Calculated properties

BaSr3Mg2As4 in Cm, -0.75% uniaxial strain along [001]
functional: r2SCAN
maximum first-shell bond length around barium: 3.443 angstrom
⟨ε⊥⟩: 0.222 %

SrMgS4 in I222
functional: r²SCAN+D3(BJ)-ATM
electron effective mass m*: 0.52 m_e

Zn₅BeS₃Te₃ in P3m1
functional: PBEsol
theoretical energy band gap: 0.26 eV

bismuth selenoiodide (BiSeI) in C2/m, on the lattice of BiSI
functional: RS-DDH
theoretical energy band gap: 1.67 eV
experiment: unstrained BiSeI (Pnma): optical gap = 1.32 eV (light polarised E perpendicular to c)

Y₄PSbBi₂ in P2/m
functional: PET-MAD-S 1.6 (machine-learned potential)
Debye temperature from elastic constants: 251.7 K

Cs2CdS2 in Ibam, -1.6% biaxial strain in the (010) plane
functional: LDA
volume: 32.0 Å³/atom

PtHgCl₆ in C2/m, -3% uniaxial strain along [001]
functional: r²SCAN+D3(BJ)
elastic strain energy: 2.146 meV atom⁻¹
longitudinal stress in uniaxial tension (+) or compression (−): -0.950 GPa

Zn₂CdBeS₄ in R3m
functional: PBEsol
electron effective mass m*: 0.20 m_e

AgPdNb₄ in Cmmm, on the lattice of Zr4PdAg
functional: r²SCAN+SOC
density of states N(E) averaged over approximately EF ± 0.2 eV: 1.766 states/eV per atom

ferroelectric lithium tantalate, +3% biaxial strain in the (0001) plane
functional: PBEsol
remark: without LO-TO splitting
highest Γ-point phonon frequency: 897 cm⁻¹

LuGa3SiGe3O14 in C2/m
functional: SevenNet-0 (machine-learned potential)
Debye temperature from elastic constants: 474.9 K

Mg2NiO3 in P-3m1
functional: r2SCAN
volume: 9.2 Å³/atom